- CH3CH(CH3)NC(CH3)NC(CH3)CH3 on Al/Ni-terminated NiAl(110): rev-vdW-DF2 shortest bond from adsorbate C to surface Ni 2.08 Å, shortest bond from adsorbate N to surface Al 1.97 Å, shortest bond from adsorbate N to surface Ni 2.14 Å, longest C-C bond length within the adsorbate 1.54 Å, longest C-N bond length within the adsorbate 1.51 Å
- CO2 on clean Ni(111), adsorbed without dissociation, 1.20/nm²: rev-vdW-DF2 shortest bond from adsorbate C to surface Ni 1.98 Å
- cyclo[C(CH2CH3)(SiI3)CHCHCHCH] ring on Ni-terminated Ni2Si(100), δ phase, axes ordered b < a < c: rev-vdW-DF2 shortest bond from adsorbate C to surface Ni 2.08 Å, longest C-C bond length within the adsorbate 1.53 Å, C-Si bond length within the adsorbate 1.99 Å, longest Si-I bond length within the adsorbate 2.48 Å
- Cr(CO)6 adsorbed on a bare NiSi(010) slab, Pnma convention with the shortest lattice constant along b, adsorbed without dissociation, 0.89/nm²: r²SCAN+rVV10 (remark: the thin slab distorts; the surface is metastable, as it has a lower form; at best metastable, as a reacted form is lower in r2SCAN+rVV10) shortest bond from adsorbate C to surface Ni 2.04 Å, shortest bond from adsorbate C to surface Si 1.88 Å, shortest bond from adsorbate O to surface Si 1.68 Å, largest change in C-O bond length on adsorption 0.227 Å, largest change in Cr-C bond length on adsorption 0.202 Å